{"formula": "BiCuCaBaO₅", "sg": "P4mm", "case": "neutral calcium-site vacancy, 36-atom cell", "xc": "r2SCAN+rVV10", "density of electronic states g(E) within roughly 0.4 eV on either side of the Fermi level [states/eV per atom]": 0.164}
{"formula": "Pb₃SSe₂", "sg": "C2/c", "case": "(010) slab, 19.2 Å film", "xc": "r2SCAN+rVV10", "specific surface energy [J m⁻²]": 0.57}
{"formula": "In₂ZnY", "sg": "P4/mmm", "case": "lanthanum-on-yttrium substitution, 1 in 8", "xc": "HSE06", "substitution energy E_sub [eV]": 0.12}
{"formula": "Ba2LaTi2O7", "sg": "I4/mmm", "case": "neutral O vacancy (site 3 of 3), 24-atom cell, from the pure elements", "xc": "MACE-MPA-0 (machine-learned potential)", "formation energy E_f [eV]": 6.24}
{"formula": "Na₂RbCsSe₂", "sg": "P4mm", "xc": "DD-r2SCANH", "calculated widest gap in the density of states around E_F [eV]": 3.990, "calculated E_LUMO − E_HOMO [eV]": 3.990}
{"formula": "ordered Mg₀.₆₂₅Zn₀.₃₇₅O", "sg": "F222", "case": "neutral magnesium-site vacancy (site 1 of 3), 32-atom cell", "xc": "PBEsol", "remark": "doubtful: the moment doesn't fit the electron count, so bands are partly filled on this k-mesh", "total magnetic moment per cell [μ_B]": 1.53, "maximum site-projected spin moment [μ_B]": 0.213}
{"formula": "Ti₃Hf₂C₄", "sg": "C2/m", "case": "boron-on-carbon substitution (next to 1 Hf and 5 Ti), 1 in 12", "xc": "MACE-MPA-0 (machine-learned potential)", "substitution energy E_sub [eV]": 1.31}
{"formula": "Mg2Zn5CdSe8", "sg": "I-4m2", "case": "far pair", "xc": "r2SCAN0", "remark": "doubtful: it includes the strain energy of another functional's geometry", "pair association energy (negative favors association) [eV]": -0.031}